[HSE06 on r2SCAN geometries] amorphous InGaZnO4 (cooled at 270 K/ps), Ga atom (bonded to 5 O; 3.68 Å from the defect) at interstitial H (charge +1; as a hydroxyl; nearest metals Zn at 2.3 Å, In at 2.6 Å, Ga at 2.6 Å, Zn at 2.7 Å and In at 3.0 Å) (remark: such values missed their lab check; a learned potential made the glass): C_Q(⁷¹Ga) = -10.0 MHz